Simulation summary

According to GLLB-SC, GaN$_{3}$ScY [Cm, No. 8] (+4.5% (001) biaxial strain) has a calculated electronic band gap of 2.3 eV.